Calculated properties

Formula & Case & Functional & Remark & ⁶⁷Zn NMR quadrupolar coupling parameter C_Q [MHz] \\
\hline
glassy InGaZnO$_{4}$ & Zn atom (bonded to 4 O; 2.51 Å from the defect) at interstitial H (charge -1; as a hydroxyl; nearest metals Zn at 2.4 Å, Zn at 2.5 Å, In at 2.6 Å, Zn at 3.0 Å and Ga at 3.4 Å) & HSE06 on r2SCAN geometries & such values missed their lab check; a learned potential made the glass; metals trap two of the electrons, and in HSE06 such forms are almost never as stable as charge +1 & 31.8 \\